Computed values

crystal, space group, case, experimental value, method, remark, result
As4 Sn3, Fd3̄m, -, -, DFT-PBE, -, crystallographic density Dx 5.541 g/cc; average nearest-neighbour interatomic distance 2.745 Å; a-axis length 11.63 Å; shortest interatomic distance involving Sn 2.726 Å
Al2 Ga1 N1 P2, I4̄m2, -, -, PET-OMAD-S (machine-learned potential), -, V/N 16 A^3/atom
In2SeS, P3m1, at 4.5 GPa, -, RPBE+D3, -, calculated Eg^dir 0.826 eV
brookite (titanium(IV) oxide), -, under biaxial strain of -1.5% in the (100) plane, "unstrained TiO2 (rutile, P42/mnm): highest zone-centre phonon = 826 cm⁻¹ (Raman-active B2g mode)", SevenNet-0 (machine-learned potential), without LO-TO splitting, top zone-centre optical mode 810 cm⁻¹
HfGeTi2Se8, Pmm2, -, -, DFT (r2SCAN), doubtful: it includes the strain energy of another functional's geometry, E_form -0.9 eV per atom
In1 N3 Sc1 Y1, Imm2, -, -, DFT (LDA), -, E_form -1.4 eV per atom
Hf1 Mg1 Si1, P6₃/mmc, -, -, WC, -, density of states within about 0.2 eV of the Fermi energy 0.766 states/eV per atom
wurtzite indium mononitride, -, -, -, DFT-PBEsol, -, lowest optical phonon frequency at Γ (imaginary shown as negative) 83.56 cm⁻¹
Bi1 Sb1 Te3, C2/m, -, -, MACE-MPA-0 (machine-learned potential), doubtful: it includes the strain energy of another functional's geometry, E_form -0.1 eV per atom
Co1 Fe1 Pd1, I4mm, -, -, DFT (LDA), -, calculated band-gap energy 0.0 eV
ordered In₀.₈Al₀.₂P, Imm2, -, -, PET-OMat-S (machine-learned potential), -, Hill-averaged shear modulus GH 34.19 GPa; modulus of elasticity (Hill average) 86.82 GPa; polycrystalline Poisson's ratio ν (Hill average) 0.270; Vickers hardness (empirical model) 5.163 GPa; polycrystalline P-wave velocity 5.061 km/s; polycrystalline transverse sound velocity 2.842 km/s
S1 Se3 Sn1 V1, P3m1, in the VPtSSe₃ lattice, -, DFT (LDA), -, magnetic moment 0.2 μB per atom
K1 N2 Na1 Pb1, P4̄m2, "ε = +1.5% along [110], all other strain components zero", -, WC, doubtful, density of states within about 0.2 eV of the Fermi energy 0.190 states/eV per atom
Co2 Pd1 Si8 Ti1, P4/mmm, -, -, MACE-MPA-0 (machine-learned potential), -, V/N 14 A^3/atom
Ge1 Ti1, F4̄3m, -, -, PET-OMat-S (machine-learned potential), doubtful: the cell is unstable against strain in DFT, elastic constant C11 55.56 GPa; elastic constant C12 61.91 GPa; elastic constant C44 -8.71 GPa
Pb2TiSnO6, Pmm2, -, -, DFT (r2SCAN), -, E_form -2.1 eV per atom